Na3Ba3Sb2Bi (P-62m, hexagonal), under +3.6% shear between [11-20] and [0001] by HSE → mean NN distance 3.362 Å, minimum distance from Bi to its nearest neighbors 3.225 Å, maximum first-shell Bi–neighbour separation r_max 3.602 Å
NbPt (P2/m, monoclinic), under +3.38% shear between [001] and [010] by r²SCAN → mean NN distance 2.775 Å, minimum distance from Nb to its nearest neighbors 2.767 Å, maximum first-shell Nb–neighbour separation r_max 2.995 Å
ScRhNiSn (I-4m2, tetragonal), at the lattice parameters of ScRhPtSn by r²SCAN → mean NN distance 2.840 Å, ⟨d⟩ from the Ni site to its 12 NNs 2.888 Å
CdCu7O8 (P3m1, trigonal), -1.5% (0001) biaxial strain, out-of-plane dimension fixed by r²SCAN → mean NN distance 1.916 Å, minimum distance from Cd to its nearest neighbors 2.150 Å, maximum first-shell Cd–neighbour separation r_max 2.158 Å
WCu4 (R-3m), on the lattice of WPd4 by r²SCAN → mean NN distance 2.734 Å, ⟨d⟩ from the Cu site to its 12 NNs 2.764 Å
NbIr2Co (Ama2), on the lattice of WIr2Co by r²SCAN → mean NN distance 2.597 Å, ⟨d⟩ from the Nb site to its 12 NNs 2.688 Å
Cd3Sn2SSe4 (R3m), on the lattice of Cd3Zn2SSe4 by r²SCAN → mean NN distance 2.549 Å, ⟨d⟩ from the Sn site to its 4 NNs 2.735 Å
Y2Mn3CoGa4 (P-4m2), on the lattice of Y2Mn3CoSi4 by r²SCAN → mean NN distance 2.501 Å, ⟨d⟩ from the Ga site to its 5 NNs 2.387 Å
ZnNi2Br6 (P-31m, trigonal), at the lattice parameters of CdNi2Br6 by r2SCAN+rVV10 → mean NN distance 2.576 Å, ⟨d⟩ from the Zn site to its 6 NNs 2.628 Å
Mg2Lu2Pt3 (R-3m, rhombohedral), at the lattice parameters of Mg2Sc2Pt3 by r²SCAN → mean NN distance 2.652 Å, ⟨d⟩ from the Lu site to its 13 NNs 3.032 Å
Au3Li7 (C2/m, monoclinic), at the lattice parameters of Au3Ag7 by r²SCAN → mean NN distance 2.781 Å, ⟨d⟩ from the Li site to its 12 NNs 2.914 Å
anti-La2O3-type Mg3N2, +3% (11-20) biaxial strain, out-of-plane dimension fixed by HSE → mean NN distance 2.146 Å, minimum distance from Mg to its nearest neighbors 2.074 Å, maximum first-shell Mg–neighbour separation r_max 2.505 Å
CoNi2Sn3 (P-3m1), on the lattice of CoNi2Al3 by r²SCAN → mean NN distance 2.467 Å, ⟨d⟩ from the Sn site to its 8 NNs 2.470 Å
ordered BiOCl0.5Br0.5, two-dimensional (2D) nanosheet, biaxial in-plane strain ε = -2% by r²SCAN → mean NN distance 2.571 Å, thickness d from the bottommost to the topmost atom 5.655 Å, minimum distance from Bi to its nearest neighbors 2.303 Å, maximum first-shell Bi–neighbour separation r_max 2.304 Å
Ce2Ru2Al2C (C2/m, monoclinic), uniaxial [100] strain of -1.5%, laterally clamped by GGA-PBEsol → mean NN distance 2.269 Å, minimum distance from Al to its nearest neighbors 2.449 Å, maximum first-shell Al–neighbour separation r_max 2.707 Å
LaPdInGa2 (Imm2, orthorhombic), +4.5% (100) biaxial strain, out-of-plane dimension fixed by r²SCAN → mean NN distance 2.728 Å, minimum distance from In to its nearest neighbors 2.718 Å, maximum first-shell In–neighbour separation r_max 2.876 Å
SrBiO3 (P21/c), +3% biaxial strain in the (010) plane, other dimensions held by r²SCAN → mean NN distance 2.264 Å, minimum distance from Bi to its nearest neighbors 2.156 Å, maximum first-shell Bi–neighbour separation r_max 2.401 Å
Ca2Ag8BiSb (P-4m2, tetragonal), under +6.75% shear between [100] and [001] by r²SCAN → mean NN distance 2.912 Å, minimum distance from Bi to its nearest neighbors 3.227 Å, maximum first-shell Bi–neighbour separation r_max 3.596 Å
Mn4Pt2CuAg (C222), +3% biaxial strain in the (001) plane, other dimensions held by GGA-PBEsol → mean NN distance 2.627 Å, minimum distance from Ag to its nearest neighbors 2.657 Å, maximum first-shell Ag–neighbour separation r_max 2.783 Å
Co4FePtNi12 (P-1), +2% uniaxial strain along [100], other dimensions held by GGA-PBEsol → mean NN distance 2.436 Å, minimum distance from Ni to its nearest neighbors 2.418 Å, maximum first-shell Ni–neighbour separation r_max 2.561 Å
PbCd2Se2Te (P3m1) by r²SCAN (remark: doubtful) → mean NN distance 2.929 Å, c lattice constant 10.39 Å
InGa5P6 (Pmm2), +2.25% shear strain between [100] and [010] by GGA-PBEsol → mean NN distance 2.367 Å, minimum distance from In to its nearest neighbors 2.497 Å, maximum first-shell In–neighbour separation r_max 2.521 Å
FeNiAg2 (P4mm, tetragonal), at the lattice parameters of FeNiCu2 by GGA-PBEsol → mean NN distance 2.389 Å, ⟨d⟩ from the Ag site to its 12 NNs 2.571 Å
Cd2PtSn (Cmc21), on the lattice of Mg2PtSn by r²SCAN → mean NN distance 2.732 Å, mean radius of the first coordination shell around the cadmium site 3.118 Å
Ni2Ge2TeSe (P21), on the lattice of Pt2Ge2TeSe by r²SCAN → mean NN distance 2.540 Å, ⟨d⟩ from the Ni site to its 6 NNs 2.568 Å
Sr2CuGaO3S (P4/nmm, tetragonal), under +5.4% shear between [001] and [110] by HSE → mean NN distance 2.174 Å, minimum distance from O to its nearest neighbors 1.872 Å, maximum first-shell O–neighbour separation r_max 1.976 Å
ordered CsCuCdSe1.5S0.5 (Cm, monoclinic), uniaxial [100] strain of +2.25%, laterally clamped by HSE → mean NN distance 2.598 Å, minimum distance from Cd to its nearest neighbors 2.592 Å, maximum first-shell Cd–neighbour separation r_max 2.709 Å
scheelite-type CaMoO4 (I41/a), +4.5% shear strain between [110] and [001] by HSE → mean NN distance 1.872 Å, minimum distance from Mo to its nearest neighbors 1.761 Å, maximum first-shell Mo–neighbour separation r_max 1.769 Å
CdTl4P4Se (R3m), +3.6% uniaxial strain along [1-100], other dimensions held by r²SCAN → mean NN distance 2.627 Å, minimum distance from Cd to its nearest neighbors 2.548 Å, maximum first-shell Cd–neighbour separation r_max 2.724 Å
ordered Hf0.125Ti0.875O2 (P1, triclinic), uniaxial [001] strain of +2%, laterally clamped by r²SCAN → mean NN distance 1.907 Å, minimum distance from Ti to its nearest neighbors 1.861 Å, maximum first-shell Ti–neighbour separation r_max 2.134 Å
K2ZnSe2 (Ibam, orthorhombic), at the lattice parameters of K2MnSe2 by r²SCAN → mean NN distance 2.850 Å, ⟨d⟩ from the Zn site to its 4 NNs 2.509 Å
W2TiMoTe8 (P3m1, trigonal), uniaxial [1-100] strain of +1.6%, laterally clamped by r2SCAN+rVV10 → mean NN distance 2.742 Å, minimum distance from Mo to its nearest neighbors 2.735 Å, maximum first-shell Mo–neighbour separation r_max 2.747 Å